Simulation summary

DFT-LDA predicts that Cu2RhMg3 (P4/mmm, no. 123) has a V/N of 14.3 Å^3/atom.

OFR2 predicts that SrRuGe3 (I4mm) has a V/N of 20.0 Å^3/atom.

MS-PBEl gives CdZnSSe (Cm, no. 8) (at 1 GPa) a V/N of 24.1 Å^3/atom.

r2SCAN meta-GGA gives Zn3Hg2Se4Te (R3m, no. 160) a V/N of 26.5 Å^3/atom.